Within transition-state theory on optB88-vdW//r2SCAN+rVV10, MoOCl4 adsorbed on a full inhibitor layer of pyridine (bound by pyridine → C5H4N* + ½ H2; 4.5 per nm²) on clean TiN(100) surface (1.78 nm² supercell, gas pressure 10 Pa) (remark: not checked against measurements; each molecule is taken to wait as the bound ion; the adsorbed precursor is ionized, so this holds only at about one per cell; with estimated vibrations) is found to have a log10 of the equilibrium fractional coverage by the intact molecule, ignoring reactions (400 °C) of 0.0.
Mo in place of one Co atom 4.1 Å below the Al/Co-terminated CoAl(110) surface was studied in rev-vdW-DF2 (remark: this method missed its lab check on pure metals), where its substitution energy (Mo taken from solid Mo, Co returned to ferromagnetic solid Co) equals 2.40 eV.